Simulation summary

[PET-OMat-S (machine-learned potential)] trigonal IrCuAl3 in P3m1, no. 156: bulk modulus = 132 GPa
[EAM (force field)] monoclinic TaW2Mo in C2/m, no. 12, C2/m order with 67% unlike pairs: bulk modulus = 265 GPa
[GGA-PBEsol] perovskite strontium molybdate(IV) in Pm-3m, no. 221, on the lattice of BaMoO3: bulk modulus = 166 GPa
[PET-OMat-S (machine-learned potential)] orthorhombic TaWGe2Si2 in Amm2, no. 38: bulk modulus = 170 GPa
[GGA-PBEsol] orthorhombic Pd3Ag3Sn2 in Pmm2, no. 25: bulk modulus = 137 GPa
[GGA-PBEsol] monoclinic InGa3N4 in Cm, no. 8: bulk modulus = 171 GPa
[MACE-MPA-0 (machine-learned potential)] tetragonal SrBaOsO4 in I4mm, no. 107: bulk modulus = 117 GPa
[rigid-ion Morse (force field)] tetragonal Ba4CaSn5O15 in P4/mmm, no. 123: bulk modulus = 155 GPa